Simulation summary

compound; system; method; remark; result
4H-SiC; sulfur-on-silicon substitution, 4H polytype, charge -1, spin 1/2, on the quasi-cubic site of Si, about Cs symmetry, nucleus: C with 1 S at 1.87 Å and 3 Si at 1.88 Å, 3.27 Å from the atom with the most spin; HSE06; rough, as it's sensitive to the k-mesh; "carbon-13 contact hyperfine coupling 59.9 MHz; ¹³C anisotropic hyperfine parameter b (A∥ = a + 2b) 12.6 MHz"
cubic diamond (C); substitutional germanium impurity complexed with a substitutional sulfur impurity, charge -1, spin 1/2, about Cs symmetry, nucleus: C with 4 C at 1.53 to 1.55 Å, 2.36 Å from the atom with the most spin, mean of 2 alike; PBEsol on HSE06 geometries; -; "carbon-13 contact hyperfine coupling 23.8 MHz; ¹³C anisotropic hyperfine parameter b (A∥ = a + 2b) 0.93 MHz; Voronoi spin population of the atom 0.017 electrons"